{"compound": "hydrogenated amorphous carbon (a-C:H) with 36% H (modelled as C96H54)", "system": "reaction C=C + HF → C(F)-CH of one molecule with one C=C bond, at one 1.35 Å bond picked as typical, with the attacked C bonded to 3 C, and the double bond's other C to 1 H and 2 C at angles of 120° and 124° to the bond, in the product", "method": "r2SCAN+rVV10", "remark": "the glass is a bond-switching model", "distance from the attacked C to the double bond's other C [Å]": 1.52, "distance between the attacked C and the F of the molecule [Å]": 1.45, "r(F_mol···H_transferred) [Å]": 2.46, "distance from the double bond's other C to the transferred H [Å]": 1.09}